Formula	Symmetry	Functional	Formation energy referenced to the Cm phases of Ga6AsSb5 and In6AsSb5 [meV per atom]
In3Ga3AsSb5	Cm	DFT (r2SCAN)	12.74